First-principles data

- CHf2N3Ti2 (Pmm2), under biaxial strain of -1.5% in the (010) plane: GGA-PBE volume 10.7 Å³ per atom